## Y₂HgO₄ (C2/m, monoclinic)
r2SCANh results
remark: without LO-TO splitting
highest Γ-point phonon frequency: 688 cm⁻¹

## antiperovskite Sr₃BiN, (2 1 0) slab
r2SCAN+rVV10 results
E_surf: 0.97 J/m²

## La₂O₂Te (P-3m1, trigonal)
HSE06 results
calculated smallest valence-to-conduction band separation at the same k-point: 2.17 eV

## AlGeO₃ (C2/m, monoclinic), carriers: electrons
a thermal average over PBEsol's bands (fitted to HSE06's) results
m*_cond (electrons, HSE06 bands): 0.807 m₀

## chalcopyrite LiAlTe₂
B3LYP results
total (electronic + ionic) dielectric constant: 7.7

## KGdW₂O₈ (C2/c, monoclinic)
r2SCAN+U results
crystal density: 7.14 g/cm3
energy relative to competing phases: -42 meV per atom
observed: density 7.3 g/cm³ (monoclinic)

## Sc₅S₇ (C2/m, monoclinic)
PBEsol results
net magnetization: 0.00 μB per atom

## Ca₂BiF (P4/nmm, tetragonal)
r2SCAN results
crystal density: 4.92 g/cm3
energy relative to competing phases: 283 meV per atom
cohesive energy E_c: 3.81 eV/atom

## Na2TeO3 (P21/c), temperature: 300, mass of: Na, mass: 87.6
Boltzmann equation in r2SCAN, with Na's mass set to 87.6 results
wave-like tunneling fraction of the lattice thermal conductivity at 300 K from the Boltzmann transport equation in r2SCAN with the mass of one element altered: 19.79 %
relative weight of four-phonon processes in the scattering of heat-conducting phonons at 300 K after changing the mass of one atomic species (r2SCAN Boltzmann transport): 18.7 %
κ-weighted median phonon MFP at 300 K with mass substitution on one element (Boltzmann transport, r2SCAN meta-GGA): 17.2 nm
κ_L along a at 300 K (BTE, r2SCAN, one element's mass modified): 1.36 W m-1 K-1
phonon thermal conductivity along the b axis at T = 300 K from r²SCAN Boltzmann transport calculations with the mass of one atomic species modified: 1.39 W m-1 K-1
κ_L along c at 300 K (r2SCAN BTE, mass of one atomic species changed): 1.35 W m-1 K-1

## 2H delafossite AgAlO₂
HSE06, of the electrons alone, at long wavelengths results
optical birefringence: 0.102
real part of the refractive index: 2.205

## SiS2 (P42/nmc)
r2SCAN+rVV10 results
calculated bandgap: 1.90 eV

## TbNi₆Ge₄ (R-3m, rhombohedral)
r2SCAN results
mean linear thermal expansion coefficient at 300 K within the full quasi-harmonic approximation (r2SCAN): 22.1 ppm/°C
degree of cancellation of the positive thermal expansivity contribution by negative-γ phonon modes at T = 300 K (r2SCAN meta-GGA): 0.00 %
thermal mismatch stress per kelvin on silicon (r2SCAN thermal expansion): 2.72 MPa/K

## Y₃Zr₂N₄ (P-3m1, trigonal)
r2SCAN results
second-largest principal plasma energy ħω_p as a fraction of the largest: 1
solar absorptance of a flat surface: 44 %
luminous transmittance in daylight (10 nm film): 48 %
plasmonic figure of merit −ε′/ε″ at 633 nm: 0.45
R(633 nm): 55 %
reflectivity difference ΔR between polarisations at λ = 633 nm: 3 points

## C15 TbAl₂
r2SCAN results
atomic volume: 20.2 Å³/atom

## Ni₂Se (Cmcm, orthorhombic)
r2SCAN results
transport spin polarization (negative if minority spins dominate): 46 %
smallest unscreened plasma frequency for any polarisation direction: 1.65 eV
max. eigenvalue of the ω_p tensor: 4.07 eV
bulk resistivity times mean free path, ρ_0λ: 15.5 10⁻¹⁶ Ω m²
best-axis resistivity scaling figure of merit ρ_0 × λ: 10.2 10⁻¹⁶ Ω m²
resistivity × electron MFP, worst axis: 57.7 10⁻¹⁶ Ω m²

## Tb₂CTe (P6₃/mmc, hexagonal)
r2SCAN results
remark: 4f moments left out
net magnetization: 0.00 μB per atom